- ordered inverse spinel zinc orthostannate [P4₁22, tetragonal], Ca_{Sn} defect, dopant-favourable growth limit, (Δμ_Ca, Δμ_Sn) = (-5.77, -3.41) eV with respect to the elements: r2SCAN with HSE06 band edges (remark: not checked against measurements) defect formation energy at the valence band maximum (q = -1) 5.19 eV, defect formation energy at the valence band maximum (q = -2) 6.86 eV, defect formation energy with EF halfway between the VBM and CBM 3.55 eV
- ZnInGaO4 [R3m], Mn on Zn's site, in the growth that favours it most, with chemical potentials relative to the elements of -0.93 eV for Mn and -0.21 eV for Zn: r2SCAN with HSE06 band edges (remark: not checked against measurements) defect formation energy at the valence band maximum (q = +2) -3.68 eV, defect formation energy at the valence band maximum (q = +1) -2.45 eV, defect formation energy at the valence band maximum (q = 0) 0.08 eV, defect formation energy with EF halfway between the VBM and CBM -0.94 eV
- alpha-gallium oxide, Siᵢ defect, dopant-favourable growth limit, μ_Si − μ_Si(elemental) = -2.39 eV: r2SCAN with HSE06 band edges (remark: a lower state may be missing; an unsure finite-size correction; not checked against measurements) defect formation energy at the valence band maximum (q = +4) -9.18 eV, defect formation energy at the valence band maximum (q = +3) -4.81 eV, defect formation energy with EF halfway between the VBM and CBM 0.10 eV
- cubic SrTiO3 [Pm-3m], P on O's site, in the growth that favours it most, with chemical potentials relative to the elements of -0.27 eV for P and -4.2 eV for O: r2SCAN with HSE06 band edges (remark: not checked against measurements) defect formation energy at the valence band maximum (q = +4) -5.96 eV, defect formation energy at the valence band maximum (q = +3) -4.14 eV, defect formation energy at the valence band maximum (q = +2) -1.06 eV, defect formation energy at the valence band maximum (q = +1) 1.16 eV, defect formation energy at the valence band maximum (q = 0) 4.13 eV, defect formation energy at the valence band maximum (q = -1) 6.45 eV